DFT results

When a surface Al atom (bonded to 3 N and F; 1.8 Å below the adsorbate-free surface's top heavy atom; one of 2 alike) beside intact adsorbed MeOH on AlN(0001) with 75% F coverage relative to the top-layer Al sites (adsorbed at an areal density of 1.00/nm²) is calculated with HSE06 ΔSCF on r2SCAN+rVV10 geometries (remark: its lab check passed, but had no case like this; the slab has an unscreened polarization field; the slab's own field lowers the top's lines by roughly 0.55 eV against the substrate's; its calibration, in a metal, may not carry over; a bond of the surface opens), the BE(Al 2p3/2) relative to E_vac of the surface prior to adsorption (single-line experimental calibration) is 81.10 eV. When a surface Al atom (bonded to 9 Al, and to Ni of the adsorbate; 0.1 Å above the adsorbate-free surface's top heavy atom; one of 3 alike) beside the adsorbed product of the step Ni(CO)4 → Ni(CO)3* + CO* on bare Al(111) (coverage 0.91 per nm²) is calculated with PBEsol ΔSCF on r2SCAN+rVV10 geometries (remark: its lab check passed, but had no case like this; the product may have lower forms), the E_B(Al 2p3/2) (E_F = 0, calibrated to one experimental line) is 72.85 eV and the Al 2p3/2 CLS relative to the substrate component is 0.21 eV. When a surface Al atom (bonded to 5 O; 1.5 Å below the adsorbate-free surface's top heavy atom; one of 2 alike) beside reacted WCl6 (split into Cl5OW (with O from the slab, on Al) and Cl (on Al)) on bare (0001) surface of α-Al2O3 (adsorbed at an areal density of 0.73/nm²) is calculated with r2SCAN ΔSCF on r2SCAN+rVV10 geometries (remark: its lab check passed, but had no case like this; its calibration, in a metal, may not carry over; other products may be lower), the BE(Al 2p3/2) relative to E_vac of the surface prior to adsorption (single-line experimental calibration) is 78.67 eV.